Computed values

Compound & System & Theory & Remark & Result \\
\hline
unsupported 6-cation-layer (100) slab cleaved from ferroelectric o-Hf0.5Zr0.5O2 (Pca21) & clean slab, biaxial strain of -1.5%, polar axis along c, alternating Hf/Zr layers & r2SCAN+rVV10 & not checked against measurements; the k-mesh can miss a band edge & surface ionization energy at the positive end of the polarization 7.54 eV; IE of the P⁻ face 7.73 eV; Eea (positively polarised face) 3.56 eV; E_vac − E_CBM at the negative polar face 3.75 eV; calculated band gap (counting any surface states) 3.98 eV \\
free-standing HfO2 slab (parent phase: monoclinic P21/c, orientation: (011), cation layers: 8) & with 3 adsorbed HCl per face in a 37 Å² surface unit cell & one-shot HSE06 on r2SCAN+rVV10 orbitals and geometries & not checked against measurements; some molecules are loosely bound and turn easily; sensitive to the arrangement of H; the k-mesh can miss a band edge & average ionization potential of the two surfaces 8.92 eV; mean electron affinity of the two faces 3.66 eV; calculated band gap (counting any surface states) 5.26 eV \\
unsupported 6-cation-layer (001) slab cleaved from ferroelectric o-ZrO2 (Pca21) & polarization along c, 1 F⁻ adsorbed on the positive surface and 1 H⁺ on the negative surface per 27 Å² cell & one-shot HSE06 on r2SCAN+rVV10 orbitals and geometries & not checked against measurements; sensitive to the arrangement of H; the k-mesh can miss a band edge & surface ionization energy at the positive end of the polarization 7.00 eV; IE of the P⁻ face 7.22 eV; Eea (positively polarised face) 2.23 eV; E_vac − E_CBM at the negative polar face 2.46 eV; calculated band gap (counting any surface states) 4.76 eV \\
a free-standing (101) film of 4 cation layers cut from anatase (I41/amd) TiO2 & 2×1 cell, with 2 × (O added as a peroxide) on each face per 39 Å² cell & one-shot HSE06 on r2SCAN+rVV10 orbitals and geometries & this method missed its lab check; the k-mesh can miss a band edge & ionisation energy from the bulk band edge (mean of both faces) 8.38 eV \\